crystal, case, functional, remark, O 1s BE shift (initial state only) vs. mean O BE of the defect-free film [eV], "initial-state contribution to the O 1s binding energy shift, referenced to the same atom with no defect present [eV]"
amorphous In-Ga-Zn oxide (In:Ga:Zn = 5:1:6), "O atom (bonded to 2 In, 1 Ga and 1 Zn; 3.47 Å from the defect) at an O vacancy (charge 0; the missing O was bonded to 2 In and 1 Ga; nearest metals In at 1.6 Å, Ga at 1.7 Å, In at 2.4 Å, Zn at 3.3 Å and In at 3.6 Å)", r2SCAN meta-GGA, not checked against measurements; a learned potential made the glass; it may ionize in a larger cell; with the core hole its sign may differ, -0.17, -0.27
amorphous Ga-Zn oxide (Ga:Zn = 1:2), "O atom (bonded to 4 Zn; 3.51 Å from the defect) at an O vacancy (charge +2; the missing O was bonded to 2 Ga and 1 Zn; nearest metals Zn at 2.8 Å, Ga at 2.9 Å, Ga at 3.0 Å, Zn at 3.0 Å and Ga at 3.3 Å)", r2SCAN meta-GGA, "not checked against measurements; a learned potential made the glass; includes a lasting rearrangement of the glass; without the cell's charged background, about 0.2 eV higher per unit of positive charge; with the core hole its sign may differ", 0.32, 0.31
amorphous Ga-Zn-O with Ga:Zn = 5:1, "O atom (bonded to 3 Ga; to 3 Ga and 1 Zn without the defect; 3.72 Å from the defect) at interstitial H (charge -1; as H on metal; nearest metals Ga at 1.5 Å, Zn at 2.0 Å, Ga at 3.0 Å, Ga at 3.3 Å and Ga at 3.3 Å)", r2SCAN meta-GGA, "not checked against measurements; a learned potential made the glass; usually not the lowest form at this charge; includes a lasting rearrangement of the glass; without the cell's charged background, about 0.2 eV higher per unit of positive charge; with the core hole its sign may differ", -0.30, -0.46
glassy Ga2O3, "O atom (bonded to 3 Ga; 3.84 Å from the defect) at an O vacancy holding one H (charge +1; as H on metal; the missing O was bonded to 3 Ga; nearest metals Ga at 1.9 Å, Ga at 2.2 Å, Ga at 2.6 Å, Ga at 2.7 Å and Ga at 2.9 Å)", r2SCAN meta-GGA, "not checked against measurements; a learned potential made the glass; without the cell's charged background, about 0.2 eV higher per unit of positive charge; with the core hole its sign may differ", -0.07, 0.06
amorphous In-Zn-O with In:Zn = 2:1, "O atom (bonded to 3 In and 1 Zn; 3.86 Å from the defect) at interstitial H (charge -1; as H on metal; nearest metals In at 1.8 Å, In at 1.8 Å, In at 3.2 Å, In at 3.5 Å and In at 3.6 Å)", r2SCAN meta-GGA, "not checked against measurements; a learned potential made the glass; usually not the lowest form at this charge; includes a lasting rearrangement of the glass; without the cell's charged background, about 0.2 eV higher per unit of positive charge; with the core hole its sign may differ", -0.06, -0.46
a-InGaZnO4 model prepared by cooling at 270 K/ps, "O atom (bonded to 2 Ga and 1 Zn; 3.03 Å from the defect) at interstitial H (charge -1; as a hydroxyl; nearest metals Zn at 2.3 Å, Zn at 2.4 Å, In at 3.0 Å, Ga at 3.0 Å and In at 3.0 Å)", r2SCAN meta-GGA, "not checked against measurements; a learned potential made the glass; metals trap two of the electrons, and in HSE06 such forms are almost never as stable as charge +1; without the cell's charged background, about 0.2 eV higher per unit of positive charge; with the core hole its sign may differ", 0.15, 0.13
amorphous In-Ga oxide (In:Ga = 1:5), "O atom (bonded to 1 In and 2 Ga; 2.34 Å from the defect) at an O vacancy holding two H (charge +2; as one H on metal and a hydroxyl; the missing O was bonded to 1 In and 2 Ga; nearest metals Ga at 1.8 Å, Ga at 1.9 Å, In at 2.3 Å, Ga at 3.1 Å and Ga at 3.3 Å)", r2SCAN meta-GGA, "not checked against measurements; a learned potential made the glass; without the cell's charged background, about 0.2 eV higher per unit of positive charge; with the core hole its sign may differ", 0.41, 0.42
amorphous In-Ga-O with In:Ga = 1:1, "O atom (bonded to 1 In and 2 Ga; 3.58 Å from the defect) at an O vacancy with one H 2.1 Å away (charge -1; as H on metal; the missing O was bonded to 2 In and 1 Ga; the metals nearest to the vacant site are Ga at 1.6 Å, In at 2.0 Å, In at 2.2 Å, In at 3.7 Å and Ga at 3.7 Å)", r2SCAN meta-GGA, "not checked against measurements; a learned potential made the glass; it may ionize in a larger cell; metals trap two of the electrons, and in HSE06 such forms are almost never as stable as charge +1; without the cell's charged background, about 0.2 eV higher per unit of positive charge; with the core hole its sign may differ", -0.08, -0.04